First-principles data

According to DD-RSH-CAM, an O vacancy defect (VO) in monoclinic AgC₃O₅N₅ (P2₁/c, No. 14) (on the 4e position, fractional coordinates 0.1, 0.66, 0.47) has a (0/+) defect level above the top of the valence band of 1.24 eV and a (0/+) defect level below the bottom of the conduction band of 3.28 eV.

At the DD-RSH-CAM level, an In antisite on the Cu site (InCu) in 2H delafossite CuInO₂ (remark: further charges may be stable) shows a (+/2+) defect level above the top of the valence band of 0.26 eV, a (+/2+) defect level below the bottom of the conduction band of 2.25 eV, a (0/+) defect level above the top of the valence band of 2.35 eV and a (0/+) defect level below the bottom of the conduction band of 0.15 eV.